First-principles data

## clean Co(0001), surface Co atom (bonded to 9 Co, and to Cl and Ge of the adsorbate; 0.1 Å above the adsorbate-free surface's top heavy atom; one of 2 alike) beside reacted GeCl4 (split into Ge (on Co) and 4 × Cl (on Co)), adsorption density 1.19 nm⁻²
r2SCAN+rVV10 results
remark: other products may be lower
shortest bond length Co-Co: 2.42 Å
longest bond length Co-Co: 2.52 Å
bond length Co-Cl (to the adsorbate): 2.40 Å
bond length Co-Ge (to the adsorbate): 2.66 Å